{"formula": "HfO6Sr2Ti", "sg": "I4/m, No. 87", "xc": "PBEsol", "remark": "doubtful: the cell and its end members may not have kept one structure", "energy of mixing ΔE_mix (reference states: SrHfO3 and SrTiO3, both in space group I4/mcm) [meV/atom]": 8.779}
{"formula": "NbS8Ta3", "sg": "P-3m1, No. 164", "case": "nanosheet, layer number N = 1", "xc": "optB88-vdW", "theoretical band-gap energy [eV]": 0.00}